Task: estimate the DFT-PBE result for α-GeTe ((10-10) plane strained biaxially by -1.6%).
Answer: total energy per atom referenced to zero strain 2.777 meV atom⁻¹ and avg. in-plane stress (+ = tension) -0.964 GPa

Task: estimate the DFT-PBEsol result for Cd2BeS3 (space group P3m1, trigonal) (remark: without LO-TO splitting).
Answer: highest-frequency Γ mode without LO–TO splitting 597 1/cm

Q: What does DFT (LDA) give for Y2MnFeO6 (space group Fm-3m, cubic) (remark: doubtful: it includes the strain energy of another functional's geometry)?
A: The enthalpy of formation is -2.67 eV per atom.

Task: estimate the LAK result for GaB4P5 (space group Cm, monoclinic) ((001) in-plane biaxial strain of +2.4%, no out-of-plane cell relaxation).
Answer: hole effective mass m_h* harmonically averaged over directions 0.324 m0

Task: estimate the DFT-PBE result for a two-dimensional (2D) nanosheet of VOBr (uniaxially strained by +1% along a shortest lattice vector).
Answer: lattice parameter a 3.476 Å, cell parameter along the b axis 3.781 Å, mean nearest-neighbor separation 2.150 Å, distance between the outermost atomic planes 5.432 Å, shortest V–X distance (X in the first shell) 1.961 Å and maximum distance from V to its first-shell neighbors 2.137 Å

Q: What does DFT (r2SCAN) give for TiTaC2 (space group Pmmn) (+0.8% uniaxial strain along [100])?
A: The V/N is 10.7 A^3/atom.

Task: estimate the DFT-PBEsol result for Ni2In-type MnCoSi (space group P63/mmc, hexagonal) (at the lattice parameters of MnCoGe).
Answer: mean nearest-neighbor separation 2.390 Å and average Si-site bond length (11 nearest neighbors) 2.535 Å

Task: estimate the DFT-PBEsol result for PtCuAl (space group Imma, orthorhombic).
Answer: V/N 14.4 A^3/atom

Task: estimate the DFT (LDA) result for Pb3P2As4Cl4 (space group P3m1, trigonal) (at 6 gigapascals).
Answer: V/N 21.2 A^3/atom

Q: What does GFN1-xTB (tight binding) give for Ga4AlP2As3 (space group R3m, rhombohedral) ((0001) plane strained biaxially by -2.25%)?
A: The V/N is 22.2 A^3/atom.

Q: What does PET-OMat-S (machine-learned potential) give for ZrCo3P2 (space group P6/mmm, hexagonal) (remark: without LO-TO splitting)?
A: The highest-frequency Γ mode without LO–TO splitting is 410 1/cm.

Task: estimate the PET-MAD-S 1.6 (machine-learned potential) result for Cu2In3 (space group C2/m, monoclinic) (at 5 gigapascals).
Answer: V/N 18.0 A^3/atom